Simulation summary

1. slab model of the tetragonal Hf₀.₅Zr₀.₅O₂ (101) surface (P42/nmc, free-standing, 2 cation layers), indexed on a 3.6 × 3.6 × 5.2 Å cell, Hf and Zr in alternate planes, in-plane lattice relaxed, with areas as cut, bare: LDA on r2SCAN+rVV10 geometries (remark: not checked against measurements) E_rel of the parent crystal (reference: bulk monoclinic P21/c) 84.7 meV per cation